Calculated properties

* monoclinic ZrO2 (P21/c), vacancy of O, charge -1, spin 1/2, on the O site with 4 Zr at a mean 2.21 Å, about C1 symmetry, nucleus: Zr with 7 O at 2.05 to 2.29 Å, 5.81 Å from the atom with the most spin: HSE06 hybrid DFT (remark: hardly checked against measurements for such a metal; much of the isotropic part may be the PAW potential's error; the isotropic part is numerically unsure by about 3 MHz; the orbital term is left out, and may be large; the isotropic part lacks core polarization) principal ⁹¹Zr hyperfine value (smallest in size) -8.89 MHz, principal ⁹¹Zr hyperfine value (middle in size) -10.4 MHz, principal ⁹¹Zr hyperfine value (largest in size) -10.9 MHz
* ZB indium monoarsenide, scandium substitutional on indium (ScIn), uncharged defects at 1E20/cm3, 300 K, relaxation-time approx.: PBEsol (partly with r²SCAN force constants) + T-matrix and Boltzmann transport (remark: the same calculation in r2SCAN missed its lab check; the host's gap nearly or wholly closes in this functional) phonon frequency (below which 50% of the heat is carried) 0.86 THz, phonon mean free path (below which 50% of the heat is carried) 290 nm
* gas-phase dissociative electron attachment e⁻ + toluene → C7H7 (SMILES Cc1[c]cccc1) + H⁻: PBE0-D3(BJ)//ωB97X-D3(BJ) (remark: not checked against measurements) thermochemical threshold energy at 0 K 4.06 eV
* one chlorine atom incorporated on the ruthenium sublattice of RuAl at 2.1 Å below the Al/Ru-terminated (110) face: r²SCAN+rVV10 on rescaled rev-vdW-DF2 geometries (remark: the same calculation in rev-vdW-DF2 missed its lab check on pure metals; the slab may have a lower magnetic state) substitution energy (Cl taken from gaseous HCl minus ½ H2, Ru returned to solid Ru) 3.46 eV, segregation energy (from the like site 4.2 Å deep, negative if this site is favored) -0.09 eV
* amorphous InGaZnO4 of low density (5.53 g/cm³), Zn atom (bonded to 4 O; to 5 O without the defect; 3.79 Å from the defect) at an O vacancy holding one H (charge -1; as H on metal; the missing O was bonded to 2 In and 1 Ga; nearest metals In at 1.4 Å, In at 2.1 Å, Ga at 2.7 Å, Ga at 3.2 Å and Zn at 3.2 Å): r2SCAN meta-GGA (remark: such values missed their lab check; a learned potential made the glass; it may ionize in a larger cell; metals trap two of the electrons, and in HSE06 such forms are almost never as stable as charge +1) quadrupole coupling C_Q of ⁶⁷Zn -20.6 MHz, field-gradient asymmetry η 0.34
* intermetallic Ru₂Al₃ (I4/mmm), (001) single crystal, transport along [100], fully diffuse surface scattering (p = 0): r²SCAN + a Boltzmann size-effect model (remark: not checked against measurements; its bulk resistivity comes from a calculation that missed its lab check) thin-film resistivity at 295 K (5 nm thick) 11.2 μΩ cm, thin-film resistivity at 295 K (10 nm thick) 8.80 μΩ cm, thin-film resistivity at 295 K (20 nm thick) 7.50 μΩ cm
* gaseous Nb(NH2), name: amidoniobium: PBE0-D3(BJ)//ωB97X-D3(BJ) (remark: not checked against measurements) vertical ionization energy 6.66 eV, adiabatic ionization energy 6.63 eV, vertical electron affinity 0.37 eV, adiabatic electron affinity 0.39 eV, anion vertical detachment energy 0.40 eV
* Langmuir–Hinshelwood step Al(CH₃)₃Cl* + MoCl₃* → Al(CH₃)₂Cl* + Mo(CH₃)Cl₃* on Mo(111): r²SCAN+rVV10//rev-vdW-DF2 (remark: the same calculation in rev-vdW-DF2 missed its lab check; the barrier may be far too high, as the path may not begin at the reactant's lowest pose; only an estimate, as no saddle converged) activation barrier from the separately adsorbed reactants 2.55 eV